Relaxed structures from a DFT study of RhCl3 adsorbed on Rh(111) precovered with 11.9 H per nm²

They can include metastable forms and reference structures, such as a clean host or a free molecule. Learned potentials proposed many of the starting structures, and made any amorphous part.

A slab (Cl3H12Rh65), relaxed in rev-vdW-DF2 with the first 32 atoms held:
80
Lattice="10.7803 0 0 -5.3901 9.336 0 0 0 25" pbc="T T F"
Rh 0 1.556 6
Rh 2.695 1.556 6
Rh 5.39 1.556 6
Rh 8.085 1.556 6
Rh -1.347 3.89 6
Rh 1.347 3.89 6
Rh 4.043 3.89 6
Rh 6.738 3.89 6
Rh -2.695 6.224 6
Rh 0 6.224 6
Rh 2.695 6.224 6
Rh 5.39 6.224 6
Rh -4.043 8.558 6
Rh -1.348 8.558 6
Rh 1.348 8.558 6
Rh 4.043 8.558 6
Rh 1.347 0.778 8.2
Rh 4.043 0.778 8.2
Rh 6.738 0.778 8.2
Rh 9.433 0.778 8.2
Rh 0 3.112 8.2
Rh 2.695 3.112 8.2
Rh 5.39 3.112 8.2
Rh 8.085 3.112 8.2
Rh -1.347 5.446 8.2
Rh 1.347 5.446 8.2
Rh 4.043 5.446 8.2
Rh 6.738 5.446 8.2
Rh -2.695 7.78 8.2
Rh 0 7.78 8.2
Rh 2.695 7.78 8.2
Rh 5.39 7.78 8.2
Rh 0.008 0 10.389
Rh 5.394 0 10.36
Rh 8.084 0.002 10.375
Rh -1.325 2.321 10.398
Rh 1.352 2.327 10.389
Rh 4.039 2.335 10.372
Rh 6.739 2.338 10.359
Rh -0.003 4.668 10.375
Rh 2.7 4.668 10.364
Rh 5.392 4.667 10.37
Rh 8.083 4.665 10.359
Rh -1.346 6.999 10.36
Rh 1.354 6.998 10.362
Rh 4.045 6.997 10.364
Rh 6.735 7.004 10.372
Rh -2.682 9.329 10.366
Rh 2.712 1.528 12.581
Rh 5.375 1.554 12.553
Rh 8.072 1.563 12.598
Rh -1.36 3.898 12.599
Rh 1.346 3.896 12.582
Rh 4.033 3.882 12.598
Rh 6.73 3.894 12.607
Rh -2.701 6.238 12.553
Rh -0.015 6.244 12.566
Rh 2.682 6.231 12.595
Rh 5.393 6.236 12.598
Rh -4.01 8.558 12.581
Rh -1.364 8.568 12.571
Rh 1.323 8.561 12.566
Rh 4.037 8.556 12.582
Rh 0.035 1.536 12.704
H 6.734 0.804 13.547
H -1.373 5.437 13.547
H 9.31 0.738 13.553
H 2.693 3.109 13.558
H 5.373 3.103 13.569
H 8.1 3.104 13.589
H -0.026 3.239 13.553
H 1.355 5.456 13.56
H 4.036 5.45 13.564
H 6.737 5.466 13.569
H 2.69 7.769 13.56
H 5.391 7.784 13.558
Rh 2.649 0.022 14.739
Cl -0.698 8.184 14.812
Cl 0.658 1.176 14.994
Cl -2.727 9.319 17.005

A slab (Cl3H12Rh65), relaxed in rev-vdW-DF2 with the first 32 atoms held:
80
Lattice="10.7803 0 0 -5.3901 9.336 0 0 0 25" pbc="T T F"
Rh 0 1.556 6
Rh 2.695 1.556 6
Rh 5.39 1.556 6
Rh 8.085 1.556 6
Rh -1.347 3.89 6
Rh 1.347 3.89 6
Rh 4.043 3.89 6
Rh 6.738 3.89 6
Rh -2.695 6.224 6
Rh 0 6.224 6
Rh 2.695 6.224 6
Rh 5.39 6.224 6
Rh -4.043 8.558 6
Rh -1.348 8.558 6
Rh 1.348 8.558 6
Rh 4.043 8.558 6
Rh 1.347 0.778 8.2
Rh 4.043 0.778 8.2
Rh 6.738 0.778 8.2
Rh 9.433 0.778 8.2
Rh 0 3.112 8.2
Rh 2.695 3.112 8.2
Rh 5.39 3.112 8.2
Rh 8.085 3.112 8.2
Rh -1.347 5.446 8.2
Rh 1.347 5.446 8.2
Rh 4.043 5.446 8.2
Rh 6.738 5.446 8.2
Rh -2.695 7.78 8.2
Rh 0 7.78 8.2
Rh 2.695 7.78 8.2
Rh 5.39 7.78 8.2
Rh 1.338 2.34 10.35
Rh 8.085 4.661 10.35
Rh 10.77 0.006 10.355
Rh 4.043 2.332 10.351
Rh 6.734 2.334 10.364
Rh 9.423 2.343 10.369
Rh 0.013 4.661 10.405
Rh 2.689 4.67 10.37
Rh 5.387 4.671 10.368
Rh -4.041 7.003 10.368
Rh -1.347 7.017 10.4
Rh 1.34 7.003 10.371
Rh 4.042 7.003 10.361
Rh -2.705 9.322 10.364
Rh 0.002 9.329 10.378
Rh 2.713 9.329 10.398
Rh 2.703 1.565 12.462
Rh 0.023 1.562 12.592
Rh 5.36 1.557 12.557
Rh 8.071 1.567 12.603
Rh -1.364 3.901 12.591
Rh 4.02 3.865 12.58
Rh 6.72 3.895 12.604
Rh -2.705 6.211 12.564
Rh 0 6.233 12.6
Rh 2.701 6.229 12.58
Rh 5.383 6.235 12.564
Rh -4.043 8.594 12.576
Rh 1.34 8.567 12.593
Rh 4.076 8.553 12.624
Rh 1.383 3.87 12.677
Rh -1.36 8.618 12.724
H 9.4 0.87 13.54
H 4.028 5.457 13.546
H -2.73 7.659 13.515
H 6.745 0.765 13.565
H -0.132 3.07 13.551
H 5.383 3.108 13.561
H 8.073 3.117 13.582
H -1.33 5.458 13.575
H 1.343 5.526 13.559
H 6.735 5.451 13.563
H 0.065 7.738 13.58
H 2.686 7.774 13.554
Rh 1.54 0.976 14.643
Cl 5.588 8.393 14.875
Cl 2.07 3.196 15.009
Cl 3.728 0.076 15.093

A slab (Cl3H12Rh65), relaxed in rev-vdW-DF2 with the first 32 atoms held:
80
Lattice="10.7803 0 0 -5.3901 9.336 0 0 0 25" pbc="T T F"
Rh 0 1.556 6
Rh 2.695 1.556 6
Rh 5.39 1.556 6
Rh 8.085 1.556 6
Rh -1.347 3.89 6
Rh 1.347 3.89 6
Rh 4.043 3.89 6
Rh 6.738 3.89 6
Rh -2.695 6.224 6
Rh 0 6.224 6
Rh 2.695 6.224 6
Rh 5.39 6.224 6
Rh -4.043 8.558 6
Rh -1.348 8.558 6
Rh 1.348 8.558 6
Rh 4.043 8.558 6
Rh 1.347 0.778 8.2
Rh 4.043 0.778 8.2
Rh 6.738 0.778 8.2
Rh 9.433 0.778 8.2
Rh 0 3.112 8.2
Rh 2.695 3.112 8.2
Rh 5.39 3.112 8.2
Rh 8.085 3.112 8.2
Rh -1.347 5.446 8.2
Rh 1.347 5.446 8.2
Rh 4.043 5.446 8.2
Rh 6.738 5.446 8.2
Rh -2.695 7.78 8.2
Rh 0 7.78 8.2
Rh 2.695 7.78 8.2
Rh 5.39 7.78 8.2
Rh 0.006 0.009 10.364
Rh 2.693 0.003 10.368
Rh 8.079 0.013 10.362
Rh -1.339 2.338 10.352
Rh 1.354 2.339 10.377
Rh 4.04 2.335 10.368
Rh 6.729 2.34 10.353
Rh -2.696 4.673 10.365
Rh -0.016 4.656 10.393
Rh 2.692 4.675 10.36
Rh 5.401 4.661 10.383
Rh -4.046 7.006 10.367
Rh -1.346 7.004 10.37
Rh 1.345 7.011 10.382
Rh 4.04 7.01 10.374
Rh 0.006 9.328 10.39
Rh 8.082 1.518 12.499
Rh -0.021 1.547 12.636
Rh 2.69 1.557 12.607
Rh 5.392 1.551 12.557
Rh -1.361 3.888 12.609
Rh 1.349 3.9 12.604
Rh 4.03 3.899 12.6
Rh 6.734 3.876 12.599
Rh -2.707 6.233 12.588
Rh 0.002 6.236 12.587
Rh 2.688 6.246 12.566
Rh 5.37 6.239 12.595
Rh -4.051 8.561 12.591
Rh -1.352 8.568 12.593
Rh 4.017 8.578 12.555
Rh 1.378 8.575 12.667
H 5.348 3.107 13.546
H 5.342 7.738 13.541
H 1.351 0.808 13.578
H 4.061 0.765 13.573
H 0.085 3.099 13.574
H 2.697 3.114 13.586
H -1.344 5.493 13.553
H 1.335 5.466 13.573
H 4.045 5.463 13.574
H 6.728 5.476 13.555
H -0.079 7.738 13.555
H -2.691 7.773 13.569
Cl 8.203 2.848 14.595
Rh 9.301 0.708 14.693
Cl 1.907 8.827 15.014
Cl 5.432 8.908 15.9

A slab (Cl3H12Rh65), relaxed in rev-vdW-DF2 with the first 32 atoms held:
80
Lattice="10.7803 0 0 -5.3901 9.336 0 0 0 25" pbc="T T F"
Rh 0 1.556 6
Rh 2.695 1.556 6
Rh 5.39 1.556 6
Rh 8.085 1.556 6
Rh -1.347 3.89 6
Rh 1.347 3.89 6
Rh 4.043 3.89 6
Rh 6.738 3.89 6
Rh -2.695 6.224 6
Rh 0 6.224 6
Rh 2.695 6.224 6
Rh 5.39 6.224 6
Rh -4.043 8.558 6
Rh -1.348 8.558 6
Rh 1.348 8.558 6
Rh 4.043 8.558 6
Rh 1.347 0.778 8.2
Rh 4.043 0.778 8.2
Rh 6.738 0.778 8.2
Rh 9.433 0.778 8.2
Rh 0 3.112 8.2
Rh 2.695 3.112 8.2
Rh 5.39 3.112 8.2
Rh 8.085 3.112 8.2
Rh -1.347 5.446 8.2
Rh 1.347 5.446 8.2
Rh 4.043 5.446 8.2
Rh 6.738 5.446 8.2
Rh -2.695 7.78 8.2
Rh 0 7.78 8.2
Rh 2.695 7.78 8.2
Rh 5.39 7.78 8.2
Rh 6.727 2.339 10.35
Rh 2.701 4.671 10.35
Rh 0.008 0.002 10.378
Rh 2.69 0.006 10.371
Rh 5.385 0.003 10.37
Rh 8.087 0.001 10.352
Rh -1.341 2.349 10.364
Rh 1.335 2.325 10.4
Rh 4.055 2.326 10.405
Rh -0.001 4.666 10.369
Rh 5.378 4.672 10.369
Rh 8.074 4.673 10.355
Rh -4.028 6.99 10.397
Rh -1.348 7.002 10.361
Rh 1.343 7.003 10.368
Rh 4.041 7.005 10.364
Rh 8.082 1.545 12.46
Rh 2.688 1.551 12.6
Rh -1.379 3.873 12.578
Rh 1.354 3.905 12.564
Rh 4.026 3.899 12.591
Rh 6.745 3.867 12.594
Rh -2.674 6.198 12.621
Rh -0.014 6.224 12.564
Rh 2.683 6.236 12.604
Rh 5.375 6.23 12.604
Rh -1.349 8.55 12.58
Rh -4.054 8.559 12.593
Rh 1.358 8.589 12.581
Rh 4.027 8.583 12.558
Rh -0.058 1.536 12.723
Rh 5.425 1.535 12.675
H 0.088 3.2 13.514
H 6.645 5.429 13.541
H -0.017 7.787 13.546
H 1.418 0.742 13.579
H 3.971 0.742 13.558
H 2.694 3.091 13.575
H 5.36 3.247 13.552
H 1.342 5.445 13.563
H 4.032 5.454 13.582
H -2.694 7.79 13.554
H 2.696 7.788 13.561
H 5.405 7.78 13.565
Rh 8.011 2.842 14.644
Cl -1.766 4.955 14.883
Cl 6.357 1.269 15.004
Cl 9.884 1.397 15.092

A slab (Cl3H12Rh65), relaxed in rev-vdW-DF2 with the first 32 atoms held:
80
Lattice="10.7803 0 0 -5.3901 9.336 0 0 0 25" pbc="T T F"
Rh 0 1.556 6
Rh 2.695 1.556 6
Rh 5.39 1.556 6
Rh 8.085 1.556 6
Rh -1.347 3.89 6
Rh 1.347 3.89 6
Rh 4.043 3.89 6
Rh 6.738 3.89 6
Rh -2.695 6.224 6
Rh 0 6.224 6
Rh 2.695 6.224 6
Rh 5.39 6.224 6
Rh -4.043 8.558 6
Rh -1.348 8.558 6
Rh 1.348 8.558 6
Rh 4.043 8.558 6
Rh 1.347 0.778 8.2
Rh 4.043 0.778 8.2
Rh 6.738 0.778 8.2
Rh 9.433 0.778 8.2
Rh 0 3.112 8.2
Rh 2.695 3.112 8.2
Rh 5.39 3.112 8.2
Rh 8.085 3.112 8.2
Rh -1.347 5.446 8.2
Rh 1.347 5.446 8.2
Rh 4.043 5.446 8.2
Rh 6.738 5.446 8.2
Rh -2.695 7.78 8.2
Rh 0 7.78 8.2
Rh 2.695 7.78 8.2
Rh 5.39 7.78 8.2
Rh 0 4.678 10.321
Rh -0.002 0.021 10.402
Rh 2.687 0 10.368
Rh 5.389 0.001 10.361
Rh 1.343 2.333 10.382
Rh 4.041 2.331 10.363
Rh 6.735 2.333 10.364
Rh 9.434 2.329 10.378
Rh -2.697 4.672 10.361
Rh 2.693 4.67 10.377
Rh 5.384 4.673 10.358
Rh -4.027 6.997 10.387
Rh -1.355 7.006 10.375
Rh 1.354 7.003 10.38
Rh 4.027 6.991 10.4
Rh 2.697 9.328 10.363
Rh -1.333 3.91 12.502
Rh 1.295 3.917 12.528
Rh -0.012 6.22 12.536
Rh 2.684 1.567 12.586
Rh 5.379 1.562 12.593
Rh 8.069 1.557 12.584
Rh 4.044 3.895 12.58
Rh 6.737 3.915 12.559
Rh 5.409 6.212 12.567
Rh -4.051 8.552 12.594
Rh -1.355 8.561 12.588
Rh 1.33 8.56 12.594
Rh 4.03 8.559 12.588
Rh -2.714 6.191 12.651
Rh 2.661 6.203 12.73
Rh -0.014 1.604 12.751
H 2.682 3.117 13.52
H 8.086 3.084 13.503
H 1.41 0.716 13.57
H 9.351 0.709 13.572
H 4.046 0.785 13.569
H 6.72 0.788 13.572
H 5.392 3.117 13.556
H 4.175 5.406 13.562
H -2.705 7.844 13.552
H -0.019 7.751 13.561
H 5.393 7.769 13.57
H 2.704 7.86 13.572
Rh -0.107 4.752 14.627
Cl -2.294 5.523 14.959
Cl -0.02 2.423 15.129
Cl 1.997 5.622 15.072
